crystal & symmetry & method & computed band gap Eg [eV] \\
\hline
ZrMo2SiC4 & P3m1 & HSE & 0.0 \\